Simulation summary

Formula; Space group; Case; Functional; Result
Rh2GaGe2; P-3m1; (02-21) surface; r2SCAN meta-GGA; electron work function 4.46 eV
nickel boride NiB4; R-3m; -; r2SCAN+rVV10; net magnetic moment μ 0.00 Bohr magnetons per atom